compound  case  method  remark  Bader charge of Ni (ground state) [e]  Bader charge of Ni (with the core hole, counting its charge) [e]
clean NiSi(010) slab (Miller indices referred to the Pnma cell with b shortest)  surface Ni atom (bonded to 5 Si, and to C of the adsorbate; 0.2 Å above the adsorbate-free surface's top heavy atom) beside reacted Mo(CO)6 (split into C5MoO5 (on Ni and Si) and CO (on Ni)), adsorbate coverage of 0.89 per nm²  r2SCAN on r2SCAN+rVV10 geometries  the thin slab distorts; the surface is metastable, as it has a lower form; other products may be lower  -0.03  0.23